Computed values

hexagonal silicon carbide (SiC) [P6_3mc], Mg substituting for Si at the 90° Si-core basal Shockley partial, 4H polytype, Burgers vector 1/3⟨1-100⟩, line along ⟨11-20⟩, glide plane (0001), core structure: glide set, with the single-period reconstruction, one defect per 12.3 Å of line; DFT (r2SCAN) (remark: this method missed its lab check in Si; the clean core has a lower form, which was corrected for); defect–dislocation binding energy at midgap EF, q = 0 at the core and q = -2 in the bulk, positive for attraction 1.57 eV; binding energy to the dislocation in charge state +1 (positive = attractive) 3.42 eV; binding energy to the dislocation in charge state 0 (positive = attractive) 2.87 eV; binding energy to the dislocation in charge state -1 (positive = attractive) 1.77 eV; binding energy to the dislocation in charge state -2 (positive = attractive) 1.00 eV